Cl solute at the Σ9(114)[1-10] STGB in fcc Cu (substituting on the most open Cu site, one solute atom per 1.08 nm²) was studied in r²SCAN (remark: this method missed its lab check), where its segregation energy ΔE_seg from a bulk Cu substitutional site (negative if bound) equals -0.56 eV.